First-principles data

bare Cu(111), reaction [C4H10O3P]* + MoO2Cl2 → Cl* + [C4H10O3P]MoO2Cl* at a full inhibitor layer of butylphosphonic acid (bound by BuPO3H2 → PC4H10O3* + ½ H2; 5.4 per nm²), 1.48 nm² cell; rev-vdW-DF2//r2SCAN+rVV10 (remark: not checked against measurements; a higher saddle may lie on the way; from a constrained structure, not a true saddle; the top may be a constrained point on the way into the layer); saddle-point energy relative to the isolated reactants: 1.39 eV
amorphous SiO₂ with 4.1 OH/nm², reaction O-H* + Ru(tmm)(CO)3 → O-Ru(CO)3(tmm·H)* (Ru(tmm)(CO)3 = tricarbonyl(trimethylenemethane)ruthenium) at a full inhibitor layer of 1,2,4-triazole (bound by triazole + OH* → C2H2N3* + H2O; 3.4 per nm²), 1.45 nm² cell; rev-vdW-DF2//r2SCAN+rVV10 (remark: not checked against measurements; an unconfirmed saddle; one patch of a glass that a learned potential made; the slab has a lower form); saddle-point energy relative to the isolated reactants: 1.62 eV; activation energy from the adsorbed state: 2.13 eV; E_TS(inhibited) − E_TS(uninhibited), each at its best site: 1.38 eV